formula & symmetry & functional & result \\
\hline
Na2CaVO9P2 & Pnma & r2SCAN+U & average phonon frequency of the Na atoms 202 cm-1; average phonon frequency of the Ca atoms 204 cm-1; average phonon frequency of the V atoms 325 cm-1; average phonon frequency of the P atoms 645 cm-1; average phonon frequency of the O atoms 500 cm-1 \\
Sc2O2Se & P6_3/mmc & r2SCAN & average phonon frequency of the Sc atoms 260 cm-1; average phonon frequency of the O atoms 421 cm-1; average phonon frequency of the Se atoms 163 cm-1 \\
RhCr3N & Pm-3m & r2SCAN & average phonon frequency of the Cr atoms 216 cm-1; average phonon frequency of the Rh atoms 125 cm-1; average phonon frequency of the N atoms 617 cm-1 \\
Ga4Yb & C2/m & r2SCAN & average phonon frequency of the Yb atoms 59 cm-1; average phonon frequency of the Ga atoms 144 cm-1 \\